| crystal | space group | case | method | remark | result |
|---|---|---|---|---|---|
| hydroxylated monoclinic HfO2(001), with 7.6 bridging OH per nm² | - | Ta atom (in Cl4Ta; bonded to 4 Cl, and to 2 O of the surface) of the adsorbed product of the step O-H* + TaCl5 → O-TaCl4* + HCl, coverage 0.95 per nm² | r2SCAN ΔSCF on r2SCAN+rVV10 geometries | not checked against measurements; the product may have lower forms; less sure for a transition metal in a compound | core-level Ta 4f7/2 binding-energy shift (relative to Ta bonded to 5 Cl in gaseous TaCl5) -2.20 eV; initial-state part of the Ta 4f7/2 shift (relative to Ta bonded to 5 Cl in gaseous TaCl5) -1.06 eV; final-state (screening) part of the Ta 4f7/2 shift (relative to Ta bonded to 5 Cl in gaseous TaCl5) -1.14 eV |
| one Ir atom on free-standing pristine monolayer 1T-ZrS2 | - | - | HSE06+rVV10 on r2SCAN+rVV10 geometries | not checked against measurements; may not be converged | barrier to pass through the sheet from where it lands 2.08 eV |
| a-InGaZnO$_{4}$ functionalized with OH at 6.9 groups/nm² | - | C atom (bonded to 3 H and Ga; one of 3 alike) of intact adsorbed GaMe3, coverage 0.86 per nm² | r2SCAN ΔSCF on r2SCAN+rVV10 geometries | not checked against measurements; one small patch, and a learned potential made the glass; the surface is metastable, as it has a lower form; at best metastable, as a reacted form is lower | core-level C 1s binding-energy shift (relative to C bonded to 3 H and Ga in gaseous GaMe3) -1.36 eV; initial-state part of the C 1s shift (relative to C bonded to 3 H and Ga in gaseous GaMe3) -0.33 eV; final-state (screening) part of the C 1s shift (relative to C bonded to 3 H and Ga in gaseous GaMe3) -1.03 eV |
| fragmentation of the cyclic adsorbate C(CH$_{2}$CH$_{3}$)(SiI$_{3}$)CHCHCHCH into ethyl-Cp and SiI$_{3}$ adspecies on the silicon-terminated (111) facet of NiSi$_{2}$ | - | - | r2SCAN+rVV10//rev-vdW-DF2 | not checked against measurements | reaction energy (each species adsorbed separately) -1.18 eV |
| atomic N adsorbed on fluorinated rutile SnO2(110), with 4.7 terminal F and 4.7 bridging F per nm² | - | coverage 0.78 per nm², reacted: NF (with F from the surface, on Sn) | ωB97M-V//r2SCAN+rVV10 | not checked against measurements; depends on the slab's thickness; other products may be lower | reactive adsorption energy from the gas (negative if exothermic) -0.18 eV |
| first transition state in the aqueous cleavage of the Si-O bond of SiF3-OSi(OH)3 (a cluster model of SiO2) by water (helped by ethylenediamine) | - | 3 further explicit waters, etchant at 1 mol/L, associative path; at this point: Si-O forms | ωB97M-V/SMD//B3LYP-D4 | - | Si-O Wiberg bond order (bond to the leaving group) 0.81; intrinsic atomic orbital charge on the central Si 2.10 e; intrinsic atomic orbital charge on the leaving O -1.02 e; Si-O Wiberg bond order (forming bond) 0.12 |
| gas-phase dissociative ionization e⁻ + SnF(dmamp) → Sn(dmamp) + F⁺ + 2 e⁻ | - | dmamp: 1-dimethylamino-2-methyl-2-propoxo | PBE0-D3(BJ)//ωB97X-D3(BJ) | not checked against measurements | thermochemical threshold energy at 0 K 22.75 eV |
| hydroxylated m-ZrO$_{2}$($\bar{1}$11) at a bridging OH coverage of 4.5 nm⁻² | - | adsorbed product of the step O-H* + O-Hf(C5H5)(NMe2)2* → (O)2Hf(C5H5)(NMe2)* + HNMe2 (earlier: HfCp(NMe2)3 binds at O-H and loses NMe2 as HNMe2), coverage 0.75 per nm² | r2SCAN on r2SCAN+rVV10 geometries | the product may have lower forms | shift of the vacuum level by the adsorbate (relative to the adsorbate-free surface) -0.27 eV |
| gas-phase dissociative ionization e⁻ + GaH2(NHMe) → GaH2⁺ + NHMe + 2 e⁻ | - | - | PBE0-D3(BJ)//ωB97X-D3(BJ) | not checked against measurements | thermochemical threshold energy at 0 K 10.59 eV |
| gas-phase ion-pair formation e⁻ + Nb(NtBu)Br → NbBr⁻ + NtBu⁺ (rearranged) + e⁻ | - | - | r2SCAN-D4//ωB97X-D3(BJ) | not checked against measurements; a ground state's spin is unsure | thermochemical threshold energy at 0 K 9.95 eV |
| β-Si$_{3}$N$_{4}$(0001) (NH$_{2}$: 6.0 nm⁻², NH: 6.0 nm⁻²) | - | etch step (*N)2GeF2 + HF(g) + H2O(g) → (*N)GeF3···*NH + H2O(g) (HF adding across the Ge-N back bond, with H2O as the proton's relay; once the site has reacted with 1 HF; Ge in place of the reacting Si atom; the site also has a dative bond to *NH2), 1.50 nm² cell | rev-vdW-DF2//r2SCAN+rVV10 | r2SCAN+rVV10 missed its lab check on barriers; a lower adsorbed state, with the proton already passed, may exist | activation barrier (from the adsorbed state) 0.71 eV |
| WC | P$\bar{6}$m2 | vacancy-assisted nickel migration, on W's site, paired with a vacancy of W, rich limits set by the pure elements or spontaneous vacancies, ignoring other compounds | r2SCAN meta-GGA | this method missed its lab check; diffusion in real samples may be far faster | activation energy of diffusion with equilibrium vacancies (W-rich) 9.33 eV; activation energy of diffusion with equilibrium vacancies (C-rich) 8.87 eV |
| the reaction acac* + H2O* → Hacac* + OH* on Co(0001) | - | Hacac: acetylacetone (enol), acac: acetylacetonate | r2SCAN+rVV10//rev-vdW-DF2 | not checked against measurements | reaction energy (each species adsorbed separately) 0.01 eV |
| dissociation of adsorbed OOH into adsorbed OH and O on W(110) | - | - | r2SCAN+rVV10//rev-vdW-DF2 | not checked against measurements | reaction energy (each species adsorbed separately) -5.95 eV |
| adsorbed SiCl$_{3}$N(CH$_{3}$)$_{2}$ on Si-terminated TaSi$_{2}$(10$\bar{1}$2) | - | - | detailed balance with unit sticking on rev-vdW-DF2 | this method missed its lab check on binding energies | log10 of the desorption rate constant in s⁻¹ (200 °C) 10.7; log10 of the desorption rate constant in s⁻¹ (300 °C) 11.8; log10 of the desorption rate constant in s⁻¹ (400 °C) 12.6 |
| Cl-terminated Si$_{0.5}$Ge$_{0.5}$(100)-(2×1) surface with one Cl per dimer atom | - | etch step (*Ge)2GeCl2 + HCl(g) → (*Ge)GeCl3 + *GeH (HCl breaking the Ge-Ge back bond; once the site has reacted with 1 Cl2), at a site where one Ge atom starts bonded to Cl at 2.14, Cl at 2.25, Ge at 2.43, Ge at 2.53 Å, 1.22 nm² cell | transition-state theory on HSE06-D3(BJ)//r2SCAN+rVV10 with a ωB97M-V cluster correction | r2SCAN+rVV10 missed its lab check on barriers; includes the strain of a crowded layer; one random arrangement of the alloy | log10 of the rate of crossing the barrier in s⁻¹ (from the gas at 1 Torr, per free site, 25 °C) -16.4; log10 of the rate of crossing the barrier in s⁻¹ (from the gas at 1 Torr, per free site, 250 °C) -7.9; log10 of the rate of crossing the barrier in s⁻¹ (from the gas at 1 Torr, per free site, 600 °C) -3.2; log10 of the rate constant of crossing the barrier in s⁻¹ (from the adsorbed state, 25 °C) -11.3; log10 of the rate constant of crossing the barrier in s⁻¹ (from the adsorbed state, 250 °C) -1.2; log10 of the rate constant of crossing the barrier in s⁻¹ (from the adsorbed state, 600 °C) 4.2 |
| gas-phase dissociation NHMe⁻ → NMe + H⁻ | - | parent molecule: methylaminyl radical | ωB97M-V//ωB97X-D3(BJ) | not checked against measurements | dissociation energy at 0 K 3.20 eV |
| zinc-blende GaAs | F$\bar{4}$3m | substitutional silicon impurity at the arsenic site, charge -1, no free-carrier scattering, 1e20 defects/cm³ | PBEsol (partly with r2SCAN force constants) + T-matrix and Boltzmann transport | the same calculation in r2SCAN missed its lab check on dopants that give free carriers; the defect's scattering is probably a little low | lattice thermal conductivity at 200 K 48.1 W/(m K); lattice thermal conductivity at 400 K 23.0 W/(m K); lattice thermal conductivity at 600 K 14.7 W/(m K) |
| monoclinic (P21/c) HfO2 with In on 12.5% of the cation sites and Nb on 12.5% of the cation sites | - | stress-free, one quasi-random Hf24In4Nb4O64 cell | r2SCAN+rVV10 | - | effective coordination number of In 6.5; mean bond length of In 2.181 Å; effective coordination number of Hf 6.7; mean bond length of Hf 2.124 Å; effective coordination number of Nb 6.4; mean bond length of Nb 2.039 Å |
| Si-alloyed polar Pca2₁ Hf$_{0.5}$Zr$_{0.5}$O$_{2}$ with Si on 6.25% of cation sites | - | (111) film at 0% biaxial strain, one quasi-random Hf15Zr15Si2O64 cell, uniform polarization reversal through the tetragonal structure | r2SCAN+rVV10 | not checked against measurements; the tetragonal structure is distorted | switching barrier 21.9 meV per formula unit; energy of the reversed state relative to the start, with the dopants left in place 8.2 meV per formula unit; spontaneous polarization (half the charge switched along c) 44.2 μC/cm²; spontaneous polarization (normal to the film) 25.8 μC/cm² |
| AsH$_{3}$ adsorbed on NH$_{2}$/NH$_{3}$-terminated AlN(0001), 3 NH$_{2}$ and 1 NH$_{3}$ per 4 top Al atoms | - | coverage 1.00 per nm², intact | RPBE-D3//r2SCAN+rVV10 | not checked against measurements; the slab has an unscreened polarization field | adsorption energy (negative if bound) -0.24 eV |
| reaction Ru(CH$_{2}$CHCH$_{2}$)$_{2}$* + O* → Ru(CH$_{2}$CHCH$_{2}$)* + CH$_{2}$CHCH$_{2}$O* on the Ru(0001) surface | - | - | RPBE//rev-vdW-DF2 | this method puts whole depositions too far uphill | reaction energy (each species adsorbed separately) 0.26 eV |
| Li interstitial in a-InGaZnO$_{4}$ | - | charge +1, mean over cells | r2SCAN meta-GGA | a learned potential made the glass | Bader charge of Li (at the transition state of migration) 0.89 e; net spin moment (at the transition state of migration) 0 μB; distance from Li to its nearest atom (at the transition state of migration) 1.82 Å; strain energy of the glass (at the transition state of migration) 1.84 eV |
| Si-I | - | complex formed by a substitutional zinc dopant and fluorine in an interstitial position, charge -1, C1 symmetry, atom: the defect's F, with 1 Si and 1 Zn as neighbours | r2SCAN meta-GGA | - | single-atom (Einstein) wavenumber (stiffest axis, with all other atoms held) 675 cm-1; single-atom (Einstein) wavenumber (middle axis, with all other atoms held) 133 cm-1; single-atom (Einstein) wavenumber (softest axis, with all other atoms held) 96 cm-1 |